{"compound": "aqueous-phase [InCl3(H2O)3]", "system": "distorted octahedral, singlet", "method": "B3LYP-D4/C-PCM with no outer waters", "harmonic frequency of the highest-energy normal mode [1/cm]": 3809}
{"compound": "bare monoclinic HfO2(001)", "system": "ordered monolayer of the amine C10H6F17N (R-NH2 → RNH2*, R = 1H,1H,2H,2H-perfluorodecyl), 1.9 molecules per nm², 1 per cell", "method": "optB88-vdW on rev-vdW-DF2 geometries", "remark": "not checked against measurements", "ΔE_rxn per molecule (vs uncoated surface + gas, negative if favourable) [eV]": -2.67}
{"compound": "clean surface of InGaZnO4 in the amorphous phase", "system": "Cl atom (in BCl2; bonded to B) of reacted BCl3 (split into BCl2 (on O and Zn) and Cl (on Ga)), coverage 0.86 per nm²", "method": "PBEsol ΔSCF on r2SCAN+rVV10 geometries", "remark": "not checked against measurements; one small patch, and a learned potential made the glass; other products may be lower", "Cl 2p3/2 core-level shift (CLS) from the line of Cl bound to B in gas-phase BCl3 [eV]": -1.04}
{"compound": "gas-phase reaction BMe3(OMe2) → BMe3 + Me2O", "method": "PBE0-D3(BJ)", "interatomic distance from boron to the oxygen atom of the leaving ligand in the reactant [Å]": 1.829, "total Wiberg-Mayer bond index to the leaving ligand": 0.42, "relaxed force constant of the bond that breaks [N/m]": 29, "Σq_Bader over the atoms of the leaving ligand, reactant state [e]": 0.05, "unrelaxed electronic dissociation energy [kJ/mol]": 73}